HISS run on interstitial O near the a-HfO2/a-In2O3 interface, a-HfO2 side, 3.4 Å from interface 2, nearest neighbors 3 Hf and 1 O (q = 0), 3 Hf (q = -2) (remark: one site in one model; a metastable level in HSE06; its depth differs with its charge; the same calculation in HSE06 missed its lab check) finished: thermodynamic charge-state transition energy (-1/-2) measured from the valence band top of amorphous In2O3 = 2.44 eV